Calculated properties

| crystal | case | method | remark | ε(+2/+1) − E_VBM, a-InGaZnO4 [eV] | ε(+1/0) − E_VBM, a-InGaZnO4 [eV] |
|---|---|---|---|---|---|
| V_O + 2 F near the a-Al2O3/a-InGaZnO4 interface | 0.7 angstroms inside the InGaZnO4 (amorphous) from interface 2 | r²SCAN | one site in one model; a metastable level in HSE06; the same calculation in HSE06 missed its lab check | 0.28 | 0.55 |